DFT results

compound & measured & functional & formation energy per atom [eV per atom] \\
\hline
pyrite-type ZnO2 & formation enthalpy -300 kJ/mol, or -1.04 eV/atom & r2SCAN & -0.89 \\